SnGeSi5C5 in Cm, +2% biaxial strain in (001), no Poisson relaxation by GFN1-xTB (tight binding) => electronic density of states near the Fermi level (within about 0.4 eV) 0.190 states/eV per atom
VSnS4 in P2/m by PBE+D3(BJ) (remark: not the ground state) => electronic density of states near the Fermi level (within about 0.4 eV) 0.511 states/eV per atom, maximum local spin moment 0.805 μB
Zr3Si3P8 in P-6 by DFT (PBEsol) => electronic density of states near the Fermi level (within about 0.4 eV) 0.364 states/eV per atom
TaVN2 in P-6, uniaxially strained by -0.75% along [1-100] by DFT (PBE) => electronic density of states near the Fermi level (within about 0.4 eV) 0.246 states/eV per atom, E(ε) − E(0) 0.772 meV/atom, σ_uniaxial (tensile > 0) -2.976 GPa
Ti5Nb2N7 in C2/m, (010)-plane biaxial strain: +2.25% by DFT (r2SCAN) => electronic density of states near the Fermi level (within about 0.4 eV) 0.449 states/eV per atom
CoCu5Sn6 in P-3m1, [1-100] axis strained by +2%, remaining dimensions unchanged by r2SCAN+rVV10 => electronic density of states near the Fermi level (within about 0.4 eV) 0.440 states/eV per atom
Cr4ZrMo3N8 in Cm, uniaxially strained by -1.2% along [010] by DFT (PBEsol) => electronic density of states near the Fermi level (within about 0.4 eV) 0.545 states/eV per atom, E(ε) − E(0) 1.989 meV/atom, σ_uniaxial (tensile > 0) -5.632 GPa
NbW2MoTe8 in Pmm2 by TPSS (remark: doubtful) => electronic density of states near the Fermi level (within about 0.4 eV) 0.308 states/eV per atom
Cd2VO4 in I4/mmm by DFT (PBEsol) (remark: doubtful) => electronic density of states near the Fermi level (within about 0.4 eV) 0.400 states/eV per atom
In3Au2AlSb6 in C222 by PBE+D3 => electronic density of states near the Fermi level (within about 0.4 eV) 0.473 states/eV per atom
Ti2CoNiGe2 in Pmn21, +2.4% biaxial strain in the (001) plane by DFT (PBE) => electronic density of states near the Fermi level (within about 0.4 eV) 0.760 states/eV per atom, E(ε) − E(0) 11.25 meV/atom, avg. in-plane stress (+ = tension) 5.176 GPa
InGa5N4As2 in Cm, +3% uniaxial strain along [010], other dimensions held by DFT (PBEsol) (remark: doubtful) => electronic density of states near the Fermi level (within about 0.4 eV) 0.035 states/eV per atom
ordered Ta0.5Nb0.5WSe4 in Pmm2, (010)-plane biaxial strain: -2.4% by DFT-LDA => electronic density of states near the Fermi level (within about 0.4 eV) 0.374 states/eV per atom
Ge3Si2C in Cm, +4.5% [001]/[010] shear strain by GFN1-xTB (tight binding) (remark: doubtful: the cells may differ in a second way, such as a distortion that only some of them made, so their differences needn't come from the stated change) => electronic density of states near the Fermi level (within about 0.4 eV) 0.111 states/eV per atom, E(ε) − E(0) 2.764 meV/atom
H2MnFeO4 in Pmc21, at a pressure of 4 GPa by WC => electronic density of states near the Fermi level (within about 0.4 eV) 0.304 states/eV per atom, spin polarisation in the vicinity of the Fermi level -95.10 %, maximum local spin moment 3.669 μB
ordered MnGa0.6Al0.4 in C2/m, opposite spins on successive (010) layers by DFT (PBEsol) => electronic density of states near the Fermi level (within about 0.4 eV) 0.770 states/eV per atom, maximum local spin moment 2.826 μB
ScHfMo2Ga2 in Amm2, [010] axis strained by +3%, remaining dimensions unchanged by DFT (PBEsol) (remark: doubtful: the average over energy may be far from the value at the Fermi level itself, and can even change the other way) => electronic density of states near the Fermi level (within about 0.4 eV) 0.737 states/eV per atom
HfNb3S8 in C2/m by DFT (PBE) => electronic density of states near the Fermi level (within about 0.4 eV) 0.456 states/eV per atom
CuMnOS in Pm by DFT (PBEsol) => electronic density of states near the Fermi level (within about 0.4 eV) 0.330 states/eV per atom, maximum local spin moment 3.668 μB
ordered Ni2Ge0.75Si0.25 in Pmm2 by DFT-LDA => electronic density of states near the Fermi level (within about 0.4 eV) 0.559 states/eV per atom
ZrNbMoN3 in P21/m by DFT (PBEsol) => electronic density of states near the Fermi level (within about 0.4 eV) 0.215 states/eV per atom
TiCo4Ni3Si4 in Pm by DFT (PBEsol) => electronic density of states near the Fermi level (within about 0.4 eV) 0.703 states/eV per atom
Sb4Al2N3As3 in P3m1, cell parameters taken from In4Al2N3As3 by BLYP => electronic density of states near the Fermi level (within about 0.4 eV) 0.358 states/eV per atom
Ge2Si4C in Cm, -3% biaxial strain in (010), no Poisson relaxation by DFT (r2SCAN) => electronic density of states near the Fermi level (within about 0.4 eV) 0.057 states/eV per atom